Mg on Ti's site next to a vacancy of O in rutile TiO2 [P42/mnm] (charge 0, atom: Ti with 5 O at 1.77 to 1.93 Å, 2.3 Å from the defect) was studied in PBEsol ΔSCF on r2SCAN geometries (remark: such values missed their lab check, which had only other elements), where its change in titanium 2p binding energy from its perfect-crystal value equals -0.28 eV. Lanthanum diffusion via vacancies in MoN [Pnma] (Mo-site substitution plus Mo vacancy, b < c < a cell convention, element-rich limits at the elemental phases or spontaneous vacancy onset, ignoring other compounds) was studied in RPBE on r2SCAN geometries (remark: the same calculation in r2SCAN missed its lab check; the perfect host can distort, which makes this less sure; a structure wasn't relaxed in its final electronic state; diffusion in real samples may be far faster), where its activation energy of diffusion with equilibrium vacancies, Mo-rich equals 2.34 eV and its activation energy of diffusion with equilibrium vacancies, N-rich equals 1.90 eV. Within r2SCAN+rVV10 with PBEsol's Born charges and ε∞, perovskite BaZrO3 with 1 Mg for Zr and 1 W for Zr in 8 formula units (lowest arrangement found, stress-free, space group C2/m, pseudocubic axes a ≤ b ≤ c, single domain at 0 K and fixed strain) (remark: not checked against measurements; its symmetry isn't settled) is found to have a relative permittivity ε_r in the b direction from the D–E chord between ±1 MV/cm of 75.8, an induced polarisation along the b axis at 1 MV/cm of 6.62 μC/cm² and a b-axis energy storage density (ESD) at 1 MV/cm of 2.84 J/cm³. the reaction Ti(CH3)Cl3* → Ti(CH2)Cl3* + H* on Al-terminated γ-TiAl(110) precovered with 8.8 CH3 per nm² (surface cell area 1.37 nm²) was studied in harmonic transition-state theory on r2SCAN+rVV10//rev-vdW-DF2 (remark: the same calculation in rev-vdW-DF2 missed its lab check on clean surfaces' barriers; the surface itself rearranges; the layer has a lower arrangement that the search missed; the search may have missed a lower arrangement of the layer; may include a further rebuilding of the surface; the layer is metastable; only an estimate, as no saddle converged; the slab's lower magnetic state isn't used; may be too fast, as any rise to the separated fragments isn't counted), where its decadic logarithm of the forward rate coefficient in s⁻¹ at 200 °C equals 0.2, its decadic logarithm of the forward rate coefficient in s⁻¹ at 300 °C equals 2.5 and its decadic logarithm of the forward rate coefficient in s⁻¹ at 400 °C equals 4.1.